Calculated properties

With PBEsol, we obtain for an ordered alloy with Si on 1 of 8 In sites in InP (F-43m) (neutral In7SiP8 cell of symmetry F-43m, in tension along [111], other stresses relaxed) a σ_true (tension, ε = 15%) of 11.1 GPa, a σ_true (tension, ε = 16.2%) of 11.4 GPa, a σ_true (tension, ε = 17.5%) of 11.3 GPa, a σ_true (tension, ε = 17.8%) of 11.2 GPa, a σ_true (tension, ε = 18.1%) of 11.1 GPa and a σ_true (tension, ε = 18.4%) of 10.9 GPa.
With RPBE, we obtain for an ordered alloy with Os on 1 of 16 Ru sites in Ru (P6_3/mmc) (P-6m2 Ru15Os cell, zero net charge, [0001] tensile loading, transverse and shear stresses relaxed) a σ_true (tension, ε = 10.5%) of 39.3 GPa, a σ_true (tension, ε = 11.1%) of 38.9 GPa, a σ_true (tension, ε = 12.5%) of 38.4 GPa and a σ_true (tension, ε = 15%) of 37.0 GPa.
Calculations on an ordered alloy with Fe on 1 of 8 Ti sites in TiN (Fm-3m) (neutral Ti7FeN8 cell of symmetry Fm-3m, in tension along [100], other stresses relaxed) with r²SCAN yield a σ_true (tension, ε = 15%) of 32.3 GPa, a σ_true (tension, ε = 17.5%) of 32.0 GPa and a σ_true (tension, ε = 20%) of 30.9 GPa.
Calculations on SnO (P4/nmm) (litharge structure, in tension along [001], other stresses relaxed) with optB88-vdW yield a σ_true (tension, ε = 15%) of 1.60 GPa, a σ_true (tension, ε = 17.5%) of 1.62 GPa, a σ_true (tension, ε = 20%) of 1.61 GPa and a σ_true (tension, ε = 22.5%) of 1.55 GPa.